Computed values

At the r²SCAN+rVV10 level, K5SnBi3 (P21/c) shows a formation energy of -0.48 eV atom⁻¹. At the r²SCAN+rVV10 level, the rubidium neptunium selenide Rb3NpSe4 (P2/c, No. 13) shows a formation energy of -1.43 eV atom⁻¹. According to DFT (r2SCAN), Li2TbSbS4 (P2/m) has a formation energy of -1.42 eV atom⁻¹. At the r²SCAN+rVV10 level, Ba3IrCl2 (C2/m) shows a formation energy of -1.61 eV atom⁻¹. At the DFT (r2SCAN) level, TaNb12Al3 intermetallic (Pmmm, No. 47) shows a formation energy of -0.19 eV atom⁻¹. At the DFT (r2SCAN) level, MnAg2Au6 (C2/m) shows a formation energy of -0.14 eV atom⁻¹. At the DFT (r2SCAN) level, the calcium chromium nitride Ca3Cr3N5 (P-1, No. 2) shows a formation energy of -0.91 eV atom⁻¹. According to r²SCAN+rVV10, Na3Li2Br3Cl2 (I4/mmm, No. 139) has a formation energy of -1.88 eV atom⁻¹.